Formula & Space group & Method & Remark & Result \\
\hline
In$_{2}$Se$_{3}$ & C2/m, No. 12 & r2SCAN+rVV10 & - & ω$_{max}$ 220 cm⁻¹; maximum longitudinal phonon frequency at the Gamma point 219 cm⁻¹; first moment of the normalized phonon density of states 122 cm⁻¹; Θ$_{D}$ from the first moment of the phonon DOS 235 K; width of the largest phonon bandgap 0 cm⁻¹; E$_{ZPE}$ 22.8 meV/atom \\
Ca$_{3}$Si$_{2}$O$_{7}$ & Ima2, No. 46 & r²SCAN & signs depend on the cell's orientation & ionic contribution to the Pockels coefficient r$_{33}$ -0.46 pm/V; ionic contribution to the Pockels coefficient r$_{23}$ 0.38 pm/V; ionic contribution to the Pockels coefficient r$_{42}$ 0.34 pm/V; ionic contribution to the Pockels coefficient r$_{13}$ -0.02 pm/V; ionic contribution to the Pockels coefficient r$_{51}$ -0.06 pm/V \\